Simulation summary

| Formula | Space group | Method | Result |
|---|---|---|---|
| MgFeTi$_4$O$_{10}$ | Amm2 | r2SCAN+U | free path beyond which half of the heat is carried at 300 K by the Boltzmann equation in r2SCAN+U 58.7 nm; share of the heat-carrying phonons' scattering that is by four-phonon collisions at 300 K by the Boltzmann equation in r2SCAN+U 6.9 %; ratio of the lattice thermal conductivity to the linear expansion at 300 K in r2SCAN+U 1.23 MW/m |
| triclinic AgMnF₆ | #2 | r2SCAN+U | free path beyond which half of the heat is carried at 300 K by the Boltzmann equation in r2SCAN+U 10.6 nm; share of the heat-carrying phonons' scattering that is by four-phonon collisions at 300 K by the Boltzmann equation in r2SCAN+U 21.3 % |
| ilmenite nickel titanate | - | r2SCAN+U | free path beyond which half of the heat is carried at 300 K by the Boltzmann equation in r2SCAN+U 65.8 nm; share of the heat-carrying phonons' scattering that is by four-phonon collisions at 300 K by the Boltzmann equation in r2SCAN+U 4.0 %; rise in the lattice thermal conductivity in r2SCAN+U at 300 K with one isotope of each element 1.0 % |
| TbBiV$_2$W$_2$O$_{12}$ | P2$_1$ | r2SCAN+U | free path beyond which half of the heat is carried at 300 K by the Boltzmann equation in r2SCAN+U 29.6 nm; share of the heat-carrying phonons' scattering that is by four-phonon collisions at 300 K by the Boltzmann equation in r2SCAN+U 5.5 % |
| manganese aluminate | P4$_1$22 | r2SCAN+U | free path beyond which half of the heat is carried at 300 K by the Boltzmann equation in r2SCAN+U 176.4 nm; share of the heat-carrying phonons' scattering that is by four-phonon collisions at 300 K by the Boltzmann equation in r2SCAN+U 3.0 % |
| NaFePtO$_4$ | P2$_1$/c | r2SCAN+U | free path beyond which half of the heat is carried at 300 K by the Boltzmann equation in r2SCAN+U 57.2 nm; share of the heat-carrying phonons' scattering that is by four-phonon collisions at 300 K by the Boltzmann equation in r2SCAN+U 5.8 % |
| trivanadium heptoxide | C2/c | r2SCAN+U | free path beyond which half of the heat is carried at 300 K by the Boltzmann equation in r2SCAN+U 20.5 nm; share of the heat-carrying phonons' scattering that is by four-phonon collisions at 300 K by the Boltzmann equation in r2SCAN+U 12.6 %; share of the lattice thermal conductivity in r2SCAN+U at 300 K that is left in grains of 50 nm 69 % |
| CoFe$_3$(PO$_4$)$_4$ | Pm | r2SCAN+U | free path beyond which half of the heat is carried at 300 K by the Boltzmann equation in r2SCAN+U 43.3 nm; share of the heat-carrying phonons' scattering that is by four-phonon collisions at 300 K by the Boltzmann equation in r2SCAN+U 4.1 % |
| Mg$_{11}$NiO$_{12}$ | P4/mmm | r2SCAN+U | free path beyond which half of the heat is carried at 300 K by the Boltzmann equation in r2SCAN+U 177.5 nm; share of the heat-carrying phonons' scattering that is by four-phonon collisions at 300 K by the Boltzmann equation in r2SCAN+U 5.2 % |